Computed values

According to B3LYP-D4/C-PCM with no outer waters, the [VO(C$_{4}$H$_{4}$O$_{6}$)(H$_{2}$O)$_{3}$] species in an aqueous medium (distorted octahedral, doublet, ligand bound by 1 alcohol O and 1 carboxyl O, protonated at alcohol O and carboxyl O; ligand, in any protonation state: L-tartrate) has a bond length between V and the ligand's alcohol O of 1.906 Å, a V–O(carboxyl) bond length of 1.970 Å, a d(V–O$_{oxo}$) of 1.598 Å, a shortest V–OH2 bond length of 2.112 Å and a maximum V–O distance to coordinated water of 2.331 Å.